DFT results

Within r²SCAN+rVV10, the etch step (*Ge)(*Si)(*SiF)SiF + HF(g) → (*Ge)(*SiF)SiF2 + *SiH (HF breaking the Si-Si back bond; Ge in place of one of the site's Si neighbours) on Si(100)-(2×1), with one F on each dimer atom (1.18 nm² cell) is found to have a zero-point correction to the activation barrier (from the adsorbed state) of -0.09 eV, a zero-point correction to the transition-state energy (relative to the separated reactants) of -0.04 eV, a zero-point correction to the adsorption energy before reaction of 0.05 eV and a zero-point correction to the reaction energy (from the separated reactants to the product) of 0.02 eV.
The reaction O-AlEt2* + NH3 → O-AlEt(NH2)* + C2H6 (co-reactant's ligand exchange; following O-H* + AlEt3 → O-AlEt2* + C2H6; the grafted Al is bonded to one O and one OH of the surface) on hydroxylated α-cristobalite SiO2(101) with 4.9 single silanols per nm² (A = 1.63 nm² per surface cell) was studied in r²SCAN+rVV10, where its zero-point correction to the activation barrier (from the adsorbed state) equals -0.11 eV, its zero-point correction to the transition-state energy (relative to the separated reactants) equals 0.02 eV, its zero-point correction to the adsorption energy before reaction equals 0.13 eV and its zero-point correction to the reaction energy (from the separated reactants to the separated products) equals 0.09 eV.